When La3Cr2N6 (I4/mmm) is calculated with DFT-PBEsol, the heat of formation is -1.17 eV atom⁻¹. When cubic Co₂InGe (Fm-3m) is calculated with DFT-r2SCAN, the heat of formation is 0.20 eV atom⁻¹.